Computed values

1. Ru(0001)-(2×2)-O (0.25 ML, hcp sites), reaction [C4H9S]* + Ru(EtCp)2 → EtCp* + [C4H9S]Ru(EtCp) (Ru(EtCp)2 = bis(ethylcyclopentadienyl)ruthenium) at a full inhibitor layer of butanethiol (bound by BuSH → C4H9S* + ½ H2; 5.7 per nm²), less one molecule per cell,, at a gas pressure of 10 Pa, in a 1.76 nm² simulation cell: transition-state theory on rev-vdW-DF2//r2SCAN+rVV10 (remark: not checked against measurements; an inhibitor lifts off the surface, over an unknown barrier; from a constrained structure, not a true saddle; the final products' energy is unknown; the reference layer relaxed to a lower form; with estimated vibrations) log10 of the site-normalised net rate (s⁻¹) at 150 °C, parallel reactions not considered -55.7, log10 of the site-normalised net rate (s⁻¹) at 250 °C, parallel reactions not considered -45.1, log10 of the site-normalised net rate (s⁻¹) at 350 °C, parallel reactions not considered -37.9
2. bare Cu(111), reaction [C4H10O3Si]H* + RuO4 → [C4H10O3Si]ORuO2(OH)* at a full inhibitor layer of butyltrihydroxysilane (bound by Si(nBu)(OH)3 → SiC4H11O3* + ½ H2; 5.4 per nm²), 1.48 nm² cell, gas at 10 Pa: transition-state theory on rev-vdW-DF2//r2SCAN+rVV10 (remark: not checked against measurements; the reference layer relaxed to a lower form; with estimated vibrations) log10 of the site-normalised net rate (s⁻¹) at 150 °C, parallel reactions not considered -10.4, log10 of the site-normalised net rate (s⁻¹) at 250 °C, parallel reactions not considered -8.4, log10 of the site-normalised net rate (s⁻¹) at 350 °C, parallel reactions not considered -7.8
3. clean Mo(110) surface, reaction InCp → In* + C5H5* (InCp = (cyclopentadienyl)indium) at a full inhibitor layer of aniline (bound by aniline → C6H6N* + ½ H2; 2.6 per nm²), less one molecule per cell,, at a gas pressure of 10 Pa, in a 1.54 nm² simulation cell: transition-state theory on r2SCAN+rVV10 (remark: not checked against measurements; the product can fall back, so it assumes a further step that takes 1 s; with estimated vibrations) log10 of the site-normalised net rate (s⁻¹) at 150 °C, parallel reactions not considered 2.5, log10 of the site-normalised net rate (s⁻¹) at 250 °C, parallel reactions not considered 2.0, log10 of the site-normalised net rate (s⁻¹) at 350 °C, parallel reactions not considered 1.7
4. clean TiN(100) surface, reaction NiCp2 → Ni(C5H5)* + C5H5* (NiCp2 = bis(cyclopentadienyl)nickel) at a full inhibitor layer of butanethiol (bound by BuSH → C4H9S* + ½ H2; 5.6 per nm²), at a gas pressure of 10 Pa, in a 1.78 nm² simulation cell: transition-state theory on r2SCAN+rVV10 (remark: not checked against measurements; from a constrained structure, not a true saddle; the final products' energy is unknown; the inhibitors move aside, over an unknown barrier; the reference layer relaxed to a lower form; with estimated vibrations) log10 of the site-normalised net rate (s⁻¹) at 150 °C, parallel reactions not considered -76.6, log10 of the site-normalised net rate (s⁻¹) at 250 °C, parallel reactions not considered -62.0, log10 of the site-normalised net rate (s⁻¹) at 350 °C, parallel reactions not considered -52.0
5. amorphous MoO3 with an OH density of 4.1 nm⁻², as a model of native Mo oxide, reaction [C2H3O2]* + MoO2Cl2 → Cl* + [C2H3O2]MoO2Cl* at a full inhibitor layer of acetic acid (bound by AcOH + OH* → C2H3O2* + H2O; 4.1 per nm²), at a gas pressure of 10 Pa, in a 1.46 nm² simulation cell: transition-state theory on optB88-vdW//r2SCAN+rVV10 (remark: not checked against measurements; a structure isn't fully relaxed; from a constrained structure, not a true saddle; one patch of a glass that a learned potential made; the product can fall back, so it assumes a further step that takes 1 s; the reference layer relaxed to a lower form; with estimated vibrations) log10 of the site-normalised net rate (s⁻¹) at 250 °C, parallel reactions not considered -6.4, log10 of the site-normalised net rate (s⁻¹) at 400 °C, parallel reactions not considered -8.1, log10 of the site-normalised net rate (s⁻¹) at 550 °C, parallel reactions not considered -9.2
6. hydroxylated (0001) surface of wurtzite ZnO with 5.6 bridging OH groups per nm², reaction [C6H6N]* + HfCl4 → Cl* + [C6H6N]HfCl3 at a full inhibitor layer of aniline (bound by aniline + OH* → C6H6N* + H2O; 4.9 per nm²), less one molecule per cell,, at a gas pressure of 10 Pa, in a 1.44 nm² simulation cell: transition-state theory on rev-vdW-DF2//r2SCAN+rVV10 (remark: not checked against measurements; from a constrained structure, not a true saddle; in the adsorbed product the ligand only bridges to the surface; the constraint may raise the top; the polar slab has an unscreened field; with estimated vibrations) log10 of the site-normalised net rate (s⁻¹) at 150 °C, parallel reactions not considered -11.9, log10 of the site-normalised net rate (s⁻¹) at 250 °C, parallel reactions not considered -9.8, log10 of the site-normalised net rate (s⁻¹) at 350 °C, parallel reactions not considered -8.4
7. hydroxylated m-ZrO2(-111) with 4.5 bridging OH/nm², reaction O-[C3H9Si]* + HfCl4 → O-HfCl3* + [C3H9Si]Cl at a full inhibitor layer of (dimethylamino)trimethylsilane (bound by SiMe3(NMe2) + H* → SiC3H9* + C2H7N; 3.0 per nm²), at a gas pressure of 10 Pa, in a 1.33 nm² simulation cell: transition-state theory on optB88-vdW//r2SCAN+rVV10 (remark: not checked against measurements; from a constrained structure, not a true saddle; the top may be a constrained point on the way into the layer; with estimated vibrations) log10 of the site-normalised net rate (s⁻¹) at 150 °C, parallel reactions not considered -8.8, log10 of the site-normalised net rate (s⁻¹) at 250 °C, parallel reactions not considered -7.5, log10 of the site-normalised net rate (s⁻¹) at 350 °C, parallel reactions not considered -6.6
8. amorphous Al2O3 surface with an OH density of 7.2 nm⁻², reaction GaCl3 → GaCl2* + Cl* at a full inhibitor layer of aniline (bound by aniline + OH* → C6H6N* + H2O; 4.5 per nm²), at a gas pressure of 10 Pa, in a 1.11 nm² simulation cell: transition-state theory on HSE06-D3(BJ)//r2SCAN+rVV10 (remark: not checked against measurements; in the adsorbed product the ligand only bridges to the surface; one patch of a glass that a learned potential made; the product can fall back, so it assumes a further step that takes 1 s; the slab has a lower form; with estimated vibrations) log10 of the site-normalised net rate (s⁻¹) at 150 °C, parallel reactions not considered -14.1, log10 of the site-normalised net rate (s⁻¹) at 250 °C, parallel reactions not considered -14.0, log10 of the site-normalised net rate (s⁻¹) at 350 °C, parallel reactions not considered -13.9
9. (101) surface of α-cristobalite SiO2 at a coverage of 4.9 NH2 nm⁻², reaction N-H* + MoOCl4 → N-MoOCl3* + HCl, at a gas pressure of 10 Pa, in a 1.63 nm² simulation cell: transition-state theory on rev-vdW-DF2//r2SCAN+rVV10 (remark: this method missed its lab check on sticking probabilities; the adsorbed by-product has given its proton to another atom; the slab has a lower form; the surface is metastable, as it has a lower form) log10 of the site-normalised net rate (s⁻¹) at 150 °C, parallel reactions not considered 2.3, log10 of the site-normalised net rate (s⁻¹) at 250 °C, parallel reactions not considered 1.6, log10 of the site-normalised net rate (s⁻¹) at 350 °C, parallel reactions not considered 1.1, log10 of the site-normalised net rate (s⁻¹) at 450 °C, parallel reactions not considered 0.8
10. clean W(110) surface, reaction WF6 → WF5* + F*, at a gas pressure of 10 Pa, in a 1.13 nm² simulation cell: transition-state theory on optB88-vdW//r2SCAN+rVV10 (remark: r2SCAN+rVV10 missed its lab check on sticking probabilities; a lower, reacted state exists) log10 of the site-normalised net rate (s⁻¹) at 150 °C, parallel reactions not considered 4.2, log10 of the site-normalised net rate (s⁻¹) at 250 °C, parallel reactions not considered 4.1, log10 of the site-normalised net rate (s⁻¹) at 350 °C, parallel reactions not considered 4.1, log10 of the site-normalised net rate (s⁻¹) at 450 °C, parallel reactions not considered 4.1
11. Cu2O(100) with 5.6 bridging OH per nm² (a model of copper's native oxide), carrying the product of O-H* + Mo(MeCp)(CO)2(NO) → O-Mo(CO)2(NO)* + MeCpH, reaction Mo(CO)2(NO)* + H2 → MoH(CO)2(NO)* + H* (with that H on an atom that held the fragment), 1.43 nm² cell, gas at 10 Pa: transition-state theory on HSE06-D3(BJ)//r2SCAN+rVV10 (remark: not checked against measurements; the product can fall back, so it assumes a further step that takes 1 s) log10 of the site-normalised net rate (s⁻¹) at 150 °C, parallel reactions not considered -8.1, log10 of the site-normalised net rate (s⁻¹) at 250 °C, parallel reactions not considered -8.5, log10 of the site-normalised net rate (s⁻¹) at 350 °C, parallel reactions not considered -8.8, log10 of the site-normalised net rate (s⁻¹) at 450 °C, parallel reactions not considered -9.0
12. amorphous Si3N4 with surface densities of 4.3 NH2 and 4.3 NH per nm², reaction [C9H21NO3Si]H* + Ru(EtCp)2 → [C9H21NO3Si]Ru(EtCp)* + EtCpH (Ru(EtCp)2 = bis(ethylcyclopentadienyl)ruthenium) at a full inhibitor layer of (3-aminopropyl)triethoxysilane (bound by APTES → SiC9H22NO3* + H*; 1.7 per nm²), at a gas pressure of 10 Pa, in a 1.16 nm² simulation cell: transition-state theory on optB88-vdW//r2SCAN+rVV10 (remark: not checked against measurements; a spectator ligand has slipped on or left its metal; an unconfirmed saddle; its edge-sharing tetrahedra may be unusually reactive; one patch of a glass that a learned potential made; the reference layer relaxed to a lower form; the separated products may be too high; the slab has a lower form; with estimated vibrations) log10 of the site-normalised net rate (s⁻¹) at 150 °C, parallel reactions not considered -28.7, log10 of the site-normalised net rate (s⁻¹) at 250 °C, parallel reactions not considered -23.5, log10 of the site-normalised net rate (s⁻¹) at 350 °C, parallel reactions not considered -19.9
13. amorphous HfO2 with 6.7 OH per nm², reaction [C6H6N]* + InMe3 → Me* + [C6H6N]InMe2 (InMe3 = trimethylindium) at a full inhibitor layer of aniline (bound by aniline + OH* → C6H6N* + H2O; 4.2 per nm²), 1.19 nm² cell, gas at 10 Pa: transition-state theory on r2SCAN+rVV10 (remark: not checked against measurements; one patch of a glass that a learned potential made; with estimated vibrations) log10 of the site-normalised net rate (s⁻¹) at 150 °C, parallel reactions not considered -16.3, log10 of the site-normalised net rate (s⁻¹) at 250 °C, parallel reactions not considered -13.8, log10 of the site-normalised net rate (s⁻¹) at 350 °C, parallel reactions not considered -12.1
14. disordered RuO2 layer on Ru(0001), with 3.8 OH per nm² (a model of ruthenium's native oxide), reaction [C6H5N]H* + Ru(EtCp)2 → [C6H5N]Ru(EtCp)* + EtCpH (Ru(EtCp)2 = bis(ethylcyclopentadienyl)ruthenium) at a full inhibitor layer of aniline (bound by aniline + OH* → C6H6N* + H2O; 3.8 per nm²), less one molecule per cell,, at a gas pressure of 10 Pa, in a 1.57 nm² simulation cell: transition-state theory on rev-vdW-DF2//r2SCAN+rVV10 (remark: not checked against measurements; its electronic state is in doubt; one patch of a glass that a learned potential made; with estimated vibrations) log10 of the site-normalised net rate (s⁻¹) at 150 °C, parallel reactions not considered -27.2, log10 of the site-normalised net rate (s⁻¹) at 250 °C, parallel reactions not considered -22.2, log10 of the site-normalised net rate (s⁻¹) at 350 °C, parallel reactions not considered -18.7
15. 4H-SiC(0001), with one H on each top Si atom, reaction Ru(tmm)(CO)3 → Ru(tmm)(CO)2* + CO (Ru(tmm)(CO)3 = tricarbonyl(trimethylenemethane)ruthenium), 0.98 nm² cell, gas at 10 Pa: transition-state theory on rev-vdW-DF2//r2SCAN+rVV10 (remark: this method missed its lab check on sticking probabilities; on the hexagonally stacked one of this polytype's two terraces) log10 of the site-normalised net rate (s⁻¹) at 150 °C, parallel reactions not considered -18.4, log10 of the site-normalised net rate (s⁻¹) at 250 °C, parallel reactions not considered -14.7, log10 of the site-normalised net rate (s⁻¹) at 350 °C, parallel reactions not considered -12.1, log10 of the site-normalised net rate (s⁻¹) at 450 °C, parallel reactions not considered -10.2
16. clean Ta(110) surface, reaction Ru(EtCp)2 → Ru(EtCp)* + EtCp* (Ru(EtCp)2 = bis(ethylcyclopentadienyl)ruthenium), at a gas pressure of 10 Pa, in a 1.23 nm² simulation cell: transition-state theory on r2SCAN+rVV10 (remark: this method missed its lab check on sticking probabilities; a higher saddle may lie on the way; the adsorbed molecule has a nearly broken bond) log10 of the site-normalised net rate (s⁻¹) at 150 °C, parallel reactions not considered 3.7, log10 of the site-normalised net rate (s⁻¹) at 250 °C, parallel reactions not considered 4.1, log10 of the site-normalised net rate (s⁻¹) at 350 °C, parallel reactions not considered 4.1, log10 of the site-normalised net rate (s⁻¹) at 450 °C, parallel reactions not considered 4.1